Simulation summary

trigonal SrCaGe (space group P31m, trigonal), tantalum on the strontium site, site fraction 1/9 by WC → total magnetic moment per cell 0.923 μ_B, maximum local spin moment 0.122 μ_B
rhombohedral RbNa2AcI6 (space group R3, rhombohedral), strontium on the actinium site, site fraction 1/4 by DFT (PBEsol) → total magnetic moment per cell 1 μ_B, maximum local spin moment 0.170 μ_B
tetragonal Nb2VO6 (space group P4_2/mnm, tetragonal), neutral oxygen vacancy (site 1 of 2), 36 atoms/cell by HSEsol (remark: not the ground state) → total magnetic moment per cell 12 μ_B, maximum local spin moment 2.139 μ_B
orthorhombic NaBiHf2O6 (space group Imm2, orthorhombic), neutral sodium self-interstitial, 30 atoms/cell by DFT (PBEsol) → total magnetic moment per cell 0.993 μ_B